Formula; Case; Theory; Remark; Result
interstitially incorporated O2 molecule in amorphous InGaZnO4 prepared by melt quenching at 270 K/ps; void-adjacent site where it sits as triplet O2 in charge state 0, one O not bonded to any metal, the other bonded to In at 2.59 Å; HSE06; "a learned potential made the glass; not checked against measurements, and a related check on crystals missed; one site in one model"; defect correlation energy U_eff 0.98 eV
interstitial carbon near the interfaces of SiO2 on the polar basal faces of 4H-SiC; 4H-SiC(0001) Si-face/SiO2 interface 1, site 6.8 Å on the 4H-SiC side, 1 C and 2 Si bonds at charge +2 vs. 1 C and 3 Si bonds at charge -2; HSE06; "one site in one model; this method missed its lab check"; "effective Hubbard correlation energy U of the defect at charge 0 0.69 eV; effective Hubbard correlation energy U of the defect at charge -1 0.37 eV"